First-principles data

| Compound | Symmetry | Case | Functional | Remark | Result |
|---|---|---|---|---|---|
| Ba₃Ti₂O₇ | I4/mmm | holes | HSE06 + spin-orbit coupling | - | thermopower S with 1e+18 carriers/cm³ at 600 K 850 μV K⁻¹; thermopower S with 1e+19 carriers/cm³ at 600 K 652 μV K⁻¹; thermopower S with 1e+20 carriers/cm³ at 600 K 453 μV K⁻¹; thermopower S with 1e+21 carriers/cm³ at 600 K 256 μV K⁻¹ |
| CuInTeS | R3m | electrons | r2SCAN + spin-orbit coupling | The undoped crystal's own electrons and holes change the coefficient by 10 μV/K or more up to 10²⁰ per cm³ at 300 K, up to 10²¹ at 600 K and up to 10²¹ at 900 K, and the second set's often at heavier doping and lower temperature too. Those values hang on the overlap, and on giving electrons and holes the same relaxation time. r2SCAN can close a real gap. HSE06 gives these bands no gap | thermopower S with 1e+18 carriers/cm³ at 900 K -37 μV K⁻¹; thermopower S with 1e+19 carriers/cm³ at 900 K -37 μV K⁻¹; thermopower S with 1e+20 carriers/cm³ at 900 K -41 μV K⁻¹; thermopower S with 1e+21 carriers/cm³ at 900 K -63 μV K⁻¹ |
| RbNi(CN)2Br | I4/mmm | - | DFT (r2SCAN) | has imaginary modes; without LO-TO splitting | top zone-centre optical mode 2232 1/cm |
| weberite-type Gd₃NbO₇ | C222₁ | T = 300 K | DFT (r2SCAN) | - | lattice component of thermal conductivity (κ_l) 2.2 W/mK; lattice thermal conductivity κ_pure of isotopically pure material 2.2 W/mK; polycrystalline lattice thermal conductivity (100 nm grain size) 1.8 W/mK; lattice thermal diffusivity (D_lat) 0.90 mm²/s; isochoric heat capacity Cv 2.42 MJ/(m³ K); C_v-weighted anharmonic phonon linewidth as % of frequency 4.2 |